Calculated properties

We ran r²SCAN on the titanium molybdenum nitride TiMoN₂ (P-6m2) and found that its bulk modulus B is 325 GPa.
When a (01-11)-oriented surface of aluminum tantalum nitride AlTaN₂ (P3m1) is calculated with r²SCAN, the surface energy is 2.07 J m⁻².